{"formula": "Ru2W3V4", "sg": "P-3m1", "xc": "r²SCAN", "remark": "metallic, and in good metals electrons carry most of the heat", "B/G ratio": 2.13, "longitudinal speed of sound [km/s]": 5.94, "transverse sound velocity [km/s]": 3.19, "mean sound speed [km/s]": 3.57, "Debye temperature T_D [K]": 439, "κ_min [W/(m K)]": 1.2}
{"formula": "AgCu3La4", "sg": "Pmm2", "xc": "r²SCAN", "remark": "metallic, and in good metals electrons carry most of the heat", "B/G ratio": 4.73, "longitudinal speed of sound [km/s]": 3.03, "transverse sound velocity [km/s]": 1.23, "mean sound speed [km/s]": 1.39, "Debye temperature T_D [K]": 140, "κ_min [W/(m K)]": 0.35}
{"formula": "Ba4PdSi3", "sg": "Pmm2", "xc": "r²SCAN", "remark": "metallic, and in good metals electrons carry most of the heat", "B/G ratio": 2.14, "longitudinal speed of sound [km/s]": 3.20, "transverse sound velocity [km/s]": 1.71, "mean sound speed [km/s]": 1.91, "Debye temperature T_D [K]": 180, "κ_min [W/(m K)]": 0.37}
{"formula": "Sn3Fe2ZnCu6S12", "sg": "I-4", "xc": "r²SCAN", "B/G ratio": 2.52, "longitudinal speed of sound [km/s]": 5.06, "transverse sound velocity [km/s]": 2.58, "mean sound speed [km/s]": 2.89, "Debye temperature T_D [K]": 318, "κ_min [W/(m K)]": 0.78}
{"formula": "CoAgF3", "sg": "P-1", "xc": "r2SCAN+U", "B/G ratio": 7.60, "longitudinal speed of sound [km/s]": 4.13, "transverse sound velocity [km/s]": 1.38, "mean sound speed [km/s]": 1.57, "Debye temperature T_D [K]": 195, "κ_min [W/(m K)]": 0.66}
{"formula": "C16H20Cl2CuN4O10", "sg": "P-1", "xc": "r2SCAN+rVV10", "B/G ratio": 1.94, "longitudinal speed of sound [km/s]": 3.95, "transverse sound velocity [km/s]": 2.18, "mean sound speed [km/s]": 2.43, "Debye temperature T_D [K]": 344, "κ_min [W/(m K)]": 1.0}
{"formula": "AuRuS2O8", "sg": "P-1", "xc": "r²SCAN", "B/G ratio": 1.58, "longitudinal speed of sound [km/s]": 3.71, "transverse sound velocity [km/s]": 2.17, "mean sound speed [km/s]": 2.41, "Debye temperature T_D [K]": 299, "κ_min [W/(m K)]": 0.78}
{"formula": "Ga12FeY4", "sg": "Im-3m", "xc": "r²SCAN", "remark": "metallic, and in good metals electrons carry most of the heat", "B/G ratio": 1.52, "longitudinal speed of sound [km/s]": 4.83, "transverse sound velocity [km/s]": 2.86, "mean sound speed [km/s]": 3.17, "Debye temperature T_D [K]": 357, "κ_min [W/(m K)]": 0.84}
{"formula": "Zr2SrBaO6", "sg": "Cmmm", "xc": "r²SCAN", "B/G ratio": 1.64, "longitudinal speed of sound [km/s]": 7.02, "transverse sound velocity [km/s]": 4.07, "mean sound speed [km/s]": 4.52, "Debye temperature T_D [K]": 552, "κ_min [W/(m K)]": 1.4}
{"formula": "SrMnIrSi2", "sg": "I-4m2", "xc": "r²SCAN", "remark": "metallic, and in good metals electrons carry most of the heat", "B/G ratio": 1.23, "longitudinal speed of sound [km/s]": 4.95, "transverse sound velocity [km/s]": 3.09, "mean sound speed [km/s]": 3.40, "Debye temperature T_D [K]": 388, "κ_min [W/(m K)]": 0.91}
{"formula": "ordered Hg0.5Zn0.5S", "sg": "P3m1", "xc": "r²SCAN", "B/G ratio": 2.94, "longitudinal speed of sound [km/s]": 3.96, "transverse sound velocity [km/s]": 1.91, "mean sound speed [km/s]": 2.15, "Debye temperature T_D [K]": 227, "κ_min [W/(m K)]": 0.54}
{"formula": "Pd2BiSe3", "sg": "P-3m1", "xc": "r²SCAN", "remark": "metallic, and in good metals electrons carry most of the heat", "B/G ratio": 2.93, "longitudinal speed of sound [km/s]": 3.20, "transverse sound velocity [km/s]": 1.55, "mean sound speed [km/s]": 1.74, "Debye temperature T_D [K]": 184, "κ_min [W/(m K)]": 0.44}